Simulation summary

crystal	space group	system	method	remark	result
Ag2CdSiSe3S	Cm	Si vacancy, in the growth that favours it most	r2SCAN+rVV10 with HSE06 band edges	-	E_form at the VBM (q = +2) 1.51 eV; E_form at the VBM (q = +1) 1.97 eV; E_form at the VBM (q = -1) 2.95 eV; E_form at the VBM (q = -2) 4.03 eV; E_form at the VBM (q = -3) 5.81 eV; E_form at the VBM (q = -4) 7.74 eV
alpha-Al2O3	R-3c	Li on Al's site	HSE	shallow levels aren't counted	lower limit of the stable charge-state range -2 e
Ca2NF	Fd-3m	antisite nitrogen on the fluorine sublattice	r2SCAN with HSE06 band edges	further charges may be stable	no-phonon line energy for electron trapping by the defect in charge state -1 1.65 eV; relaxation energy E_rel (electron capture, initial charge -1) 0.59 eV; mean energy of the phonons coupled to electron capture by a center of charge -1 52 meV; Huang–Rhys factor (lower bound) for electron capture in the -1 charge state 11.3; classical energy barrier to non-radiative electron capture by the defect in charge state -1 0.48 eV; peak photon energy emitted if electron capture by the -1 charge state is radiative 1.06 eV
breyite (CaSiO3)	P-1	Si vacancy, site 2i at 0.27 0.77 0.98	r2SCAN with HSE06 band edges	further charges may be stable	zero-phonon line (ZPL) for hole capture at q = -2 3.66 eV; structural relaxation energy after a defect of charge -2 captures a hole 1.65 eV; average phonon energy ⟨ħω⟩ for hole trapping at a defect of charge -2 64 meV; lower-bound estimate of the Huang–Rhys parameter S for hole trapping in charge state -2 25.9; classical nonradiative hole-trapping barrier (defect charge -2 before capture) 0.61 eV; vertical emission energy for radiative hole capture by the -2 state 2.01 eV